Simulation summary

Task: estimate the LAK result for GeSi9 [Cm] (-1% uniaxial strain along [010]).
Answer: reciprocal of the direction-averaged inverse hole effective mass 0.227 m_0

Task: estimate the optB88-vdW result for trigonal ordered Hf0.5Ti0.5S2 [P-3m1, no. 164] (biaxially strained by -2% in the (0001) plane).
Answer: volume 20.3 Å3/atom

Q: What does HSE06@PBE give for a sheet of ordered MoS0.5Se1.5?
A: The calculated energy gap is 2.08 eV.

Q: What does DFT-PBE give for Ga2S2Te [I4/mmm]?
A: The density of states N(E) averaged over approximately EF ± 0.2 eV is 0.651 states/eV per atom.